Simulation summary

clean (110) surface of RuAl, surface Ru atom (bonded to 6 Al and 4 Ru, and to Cl and Al of the adsorbate; 0.1 Å above the adsorbate-free surface's top heavy atom; one of 2 alike) beside intact adsorbed AlCl3, coverage 1.00 × 10¹⁴ cm⁻²; r2SCAN+rVV10 (remark: at best metastable, as a reacted form is lower); shortest bond length Ru-Al: 2.57 Å; longest bond length Ru-Al: 2.68 Å; shortest bond length Ru-Ru: 2.89 Å; longest bond length Ru-Ru: 3.12 Å; bond length Ru-Cl (to the adsorbate): 2.60 Å; bond length Ru-Al (to the adsorbate): 2.60 Å